Calculated properties

O vacancy near the interface, SiO2 on Si3N4, interface 1, depth 0.2 Å into a-Si3N4, 2 silicon neighbors / HSE06 (remark: one site in one model; the carrier is trapped on other atoms nearby; this method missed its lab check) / vertical transition level relative to the a-Si3N4 valence band maximum, q = -1 → 0: 1.89 eV / relaxation energy after the vertical transition from charge -1 to 0: 1.56 eV / configuration coordinate displacement ΔQ for the 0/-1 transition: 3.5 amu^½ Å